Simulation summary

## amorphous SiO2/largely crystalline HfO2 with an oxide layer of 50% Al and 50% Na
r2SCAN results
remark: a learned potential made the glass
Vth change: -0.811 V
added stack thickness Δt: 1.756 Å
per-cation energy referenced to the corresponding crystalline oxide: -0.556 eV

## amorphous-SiO2/mostly crystalline HfO2 interface with an oxide layer of Y and Mo in a 75:25 ratio
r2SCAN results
remark: a learned potential made the glass
Vth change: -0.419 V
added stack thickness Δt: 3.052 Å
per-cation energy referenced to the corresponding crystalline oxide: -0.123 eV